Calculated properties

With PBE, we obtain for trigonal MgZnSe2 (11-20) in P3m1, No. 156 (6.2 Å slab) a calculated smallest valence-to-conduction band gap at the same k-point of 2.449 eV.

With HSE03, we obtain for monoclinic Te2Se (1 0 0) in C2, No. 5 (14.4 Å slab) an E_vac − E_VBM of 4.92 eV.

With PBE, we obtain for C substituting for N (4-fold site) in HgTiN2 in P3m1 (1 in 18) an energy of substitution of 3.13 eV.

With LDA, we obtain for an ultrathin sheet of NbS2I2 a conduction band minimum below the vacuum level of 4.27 eV.

Calculations on wurtzite AlP in P63mc, No. 186 with HSE06@PBE yield a calculated band gap of 2.67 eV. Measurements on AlP (F-43m) find a band gap of 2.45 eV (300 K).

Calculations on a neutral nickel vacancy (V_Ni) in niccolite (NiAs) (32-atom supercell, Ni-rich conditions) with r²SCAN (remark: doubtful: it includes the strain energy of another functional's geometry) yield a defect formation energy of 0.89 eV.

Calculations on 6H-ZnS (10-10) in P63mc, No. 186 (10.9 Å slab) with SevenNet-0 (machine-learned potential) yield a surface energy per unit area of 0.77 J m⁻².

Calculations on an ultrathin sheet of 2H-SnS2 (2L) with PBE+D3(BJ) yield a calculated band gap of 1.51 eV. Measurements on SnS2 (P-3m1) find a band gap of 2.27 eV (monolayer).

Calculations on a neutral Fe vacancy in FeOF in Pmn21 (24-atom cell) with PBEsol yield a mean outward NN displacement Δr around the defect of 0.179 Å and a largest host-atom relaxation distance of 0.230 Å.

With PBEsol, we obtain for the (010) surface of Ga2AlP2As in Cm (7.8 Å film) a conduction band minimum below the vacuum level of 4.27 eV.

With PBEsol, we obtain for vanadium at the titanium position in tetragonal TiS2 in I41/amd, No. 141 (on 1 of 8 sublattice sites) an energy of substitution of 1.46 eV.

With vdW-DF-C09, we obtain for yttrium at the aluminum position (Y_Al) in CsCl-type AlPd (on 1 of 16 sublattice sites) a density of electronic states g(E) within roughly 0.4 eV on either side of the Fermi level of 0.306 states/eV per atom.